First-principles data

Nb2IrRh (P4/mmm, no. 123) / BLYP / density of states within about 0.4 eV of the Fermi level: 0.848 states/eV per atom
MoCr, (110) film, about 10 Å thick, with Fe for the outermost Cr / v2-sregTM (remark: doubtful) / work function: 4.49 eV
ordered W0.625Mo0.375 (R32, no. 155), (10-10) surface plane, thickness t = 6.1 Å / HSE06 / calculated band gap: 0.00 eV
CdO (R3m, no. 160), nitrogen-for-oxygen substitution (N_{O}) (site 1 of 3), site fraction 1/12 / r²SCAN / substitution energy: 4.76 eV